Simulation summary

DFT (r2SCAN) gives Ga2AlIn3P2As4 (C222) (remark: doubtful: it includes the strain energy of another functional's geometry) a formation energy of -0.44 eV/atom.
DFT (r2SCAN) predicts that the (100) facet of tetragonal YOF (7.6 Å thick film) has a surface energy of 1.12 J/m2.
optB86b-vdW predicts that the (11-20) facet of Ni2In-type CoMnGe (8.2 Å thick film) (remark: doubtful: it includes the strain energy of another functional's geometry) has a surface energy of 2.00 J/m2.
DFT (PBE) gives the (111) surface of In (Im-3m) (20.4 Å film) a work function of 3.83 eV. In the lab, In (tetragonal, I4/mmm) shows a work function of 4.12 eV.
DFT (r2SCAN) gives the (100) facet of SiGeC2 (P-4m2) (7.9 Å layer with hydrogen surface passivation) a surface energy relative to the bulk and H2 molecules of -0.200 J/m².
DFT (PBE) predicts that a Ti-on-Mn substitution (Ti_Mn) in AlB2-type MnB2 (substituted fraction x = 1/8) has a density of states within about 0.4 eV of the Fermi level of 0.326 states/eV per atom, a spin polarisation near the Fermi level of -12.01 %, a net spin moment of the cell of 2.87 μB and a largest spin moment on one atom of 2.340 μB.
rev-vdW-DF2 gives a Cl-on-C substitution (Cl_C) (site 5 of 5) in ZrHfAl4C5 (Cm) (substituted fraction x = 1/15) (remark: doubtful: it includes the strain energy of another functional's geometry) a substitution energy of -0.67 eV.
DFT (r2SCAN) predicts that a neutral S-on-W antisite defect (S_W) in a sheet of WS2 (supercell of 36 atoms) has an ionization potential of 5.38 eV.